Simulation summary

Within r2SCAN+rVV10, La4SiAs2 (I-42d) is found to have a color coordinate L* of 64, a CIELAB a* of 3, a b* of -8 and a chroma C* of 8. C13H9NO2 (P21) was studied in HSE06, where its calculated minimum direct energy gap equals 3.60 eV and its calculated E$_{g}$^SOC equals 3.60 eV.